DFT results

formula & space group & system & functional & ionization potential [eV] \\
\hline
Re$_{3}$S$_{4}$Cl & No. 2 & freestanding sheet, number of layers: 2 & HSE06@PBE & 7.10 \\
Al5PAs3Sb & R3m & (11-20) surface, 4.1 Å film & GGA-PBE & 5.58 \\
SnGeO4 & P-421m & (001) surface, 12.2 Å film & GGA-PBEsol & 5.91 \\
PtPdTe$_{4}$ & No. 14 & (001) surface plane, t$_{film}$ = 6.6 Å & GGA-PBEsol & 4.85 \\